DFT results

Q: What does DD-PBE0 give for interstitial O in amorphous InGaZnO4 (at a site where it rests at charge 0 as a peroxide ion, with O bonded to Ga at 1.86 Å, and O bonded to Zn at 2.01 Å, In at 2.15 Å) (remark: a learned potential made the glass; not checked against measurements, and a related check on crystals missed; one site in one model)?
A: The E_CBM - E(0/2-) is 1.33 eV and the E(0/2-) - E_VBM is 2.18 eV.